Simulation summary

GGA-PBE predicts that InGa5P6 in #8 has a compression modulus of 73 GPa.
EAM (force field) predicts that Fe2Co3Pt7Cu2 in #99 has a compression modulus of 217 GPa.
PET-OMat-S (machine-learned potential) gives Li2Co3TaO8 in #166 a compression modulus of 130 GPa.
GGA-PBEsol gives KTlCl2 in #164 (on the lattice of KTlBr2) a compression modulus of 10 GPa.
GGA-PBE gives BaMnSbBi in #139 a compression modulus of 36 GPa.
Measurements on Sb (R-3m) find a bulk modulus of 38.3 GPa (298 K). GGA-PBEsol predicts that simple cubic elemental antimony has a compression modulus of 64 GPa.
SevenNet-l3i5 (machine-learned potential) predicts that HfTi2NbSi8 in #38 has a compression modulus of 149 GPa.
SevenNet-l3i5 (machine-learned potential) gives ordered SnS1.75Te0.25 in #160 a compression modulus of 32 GPa.
GGA-PBE predicts that Be3HgS2Te2 in #160 has a compression modulus of 59 GPa.
GGA-PBEsol predicts that Li2BiNbO6 in #148 has a compression modulus of 128 GPa.
PET-OMat-S (machine-learned potential) gives In3P2As in #156 a compression modulus of 54 GPa.
PET-OMat-S (machine-learned potential) predicts that ZnAg6Cl8 in #225 has a compression modulus of 35 GPa.
r²SCAN+D3(BJ) gives ZnCdGaSc3O8 in #160 a compression modulus of 167 GPa.
Measurements on PbTiO3 (P4mm) find a bulk modulus of 88 GPa (tetragonal perovskite, single crystal, Brillouin light scattering). GGA-PBEsol predicts that tetragonal lead(II) titanate in #99 has a compression modulus of 81 GPa.
GGA-PBE predicts that HfSiC2 in #186 has a compression modulus of 163 GPa.
MACE-MPA-0 (machine-learned potential) gives ordered In1.5Al0.5O3 in #146 a compression modulus of 165 GPa.
GGA-PBEsol gives ordered Ga0.5Al0.5As0.25Sb0.75 in #160 a compression modulus of 55 GPa.
PET-OMAD-S (machine-learned potential) gives ordered AlAs0.25Sb0.75 in #121 a compression modulus of 54 GPa.
As measured, PbS (Fm-3m) has a bulk modulus of 62.8 GPa (rocksalt (B1)). LDA gives galena (PbS) in Fm-3m a compression modulus of 65 GPa.
SevenNet-l3i5 (machine-learned potential) predicts that CdCu2O3 in #156 has a compression modulus of 111 GPa.
GGA-PBE predicts that B2NP in #156 has a compression modulus of 214 GPa.
SevenNet-l3i5 (machine-learned potential) gives TeTiO4 in #65 a compression modulus of 159 GPa.
rev-vdW-DF2 gives L12 Pd3Pt in #221 a compression modulus of 207 GPa.
PET-OMat-S (machine-learned potential) gives InNi2BiSb2 in R3m a compression modulus of 71 GPa.
PET-OMat-S (machine-learned potential) gives GaAl5P3Sb3 in #8 a compression modulus of 58 GPa.
revPBE+D3(BJ) predicts that Zn3SSe2 in I-4m2 has a compression modulus of 66 GPa.
PET-OMat-S (machine-learned potential) predicts that beta1-trinickel silicide has a compression modulus of 215 GPa.
GGA-PBEsol predicts that ordered AlP0.25As0.5Sb0.25 in #25 has a compression modulus of 70 GPa.
GGA-PBEsol predicts that ordered Mg0.75Hg0.25S0.25Te0.75 in #25 has a compression modulus of 40 GPa.
PET-OMAD-S (machine-learned potential) predicts that Ta6AlSiC4 in #187 has a compression modulus of 222 GPa.
When Mo (Im-3m) is measured, the bulk modulus is 271 GPa. LDA gives Mo in Im-3m a compression modulus of 293 GPa.
r²SCAN predicts that InAlO3 in #221 has a compression modulus of 206 GPa.